Calculated properties

Calculations on Ru3Ti2Al in P-3m1 with PBEsol yield a ΔEf of -0.77 eV atom⁻¹.
Calculations on CaNiCuSi in #187 with SCAN (remark: doubtful: it includes the strain energy of another functional's geometry) yield a ΔEf of -0.45 eV atom⁻¹.
With r2SCAN, we obtain for ZrW2Mo2C5 in #156 a ΔEf of -0.18 eV atom⁻¹.
With r2SCAN+SOC, we obtain for LaAuAl5 in P4/mmm a ΔEf of -0.35 eV atom⁻¹.
With HSE06, we obtain for Zr3As in #223 a ΔEf of -0.44 eV atom⁻¹.
Calculations on CdHgSeTe in #24 with r2SCAN yield a ΔEf of -0.43 eV atom⁻¹.
Calculations on Ga3AlPSb3 in #160 with MACE-MPA-0 (machine-learned potential) yield a ΔEf of -0.19 eV atom⁻¹.
With r2SCAN, we obtain for BaGa3Mg in #107 a ΔEf of -0.38 eV atom⁻¹.
With PBEsol, we obtain for KNaZnTe2 in #119 a ΔEf of -0.67 eV atom⁻¹.
Calculations on SrMg2Ti2O7 in #44 with r2SCAN+D3(BJ) (remark: doubtful: it includes the strain energy of another functional's geometry) yield a ΔEf of -3.29 eV atom⁻¹.
Calculations on Ta4C3Si in #25 with SevenNet-l3i5 (machine-learned potential) (remark: doubtful: it relaxed to a cell whose proportions differ from the given one's by over 8%) yield a ΔEf of -0.04 eV atom⁻¹.
With WC, we obtain for CaLa in #164 (remark: doubtful: it includes the strain energy of another functional's geometry) a ΔEf of 0.06 eV atom⁻¹.
With r2SCAN, we obtain for Ca2ZnAuN in #123 a ΔEf of -0.66 eV atom⁻¹.
Calculations on SrCaZr2O6 in Pmc21 with PBEsol yield a ΔEf of -3.37 eV atom⁻¹.
With LDA, we obtain for VGa3 in I4/mmm (remark: doubtful: it includes the strain energy of another functional's geometry) a ΔEf of -0.20 eV atom⁻¹.
Calculations on Rb3GaF6 in #2 with WC (remark: doubtful: it includes the strain energy of another functional's geometry) yield a ΔEf of -2.93 eV atom⁻¹.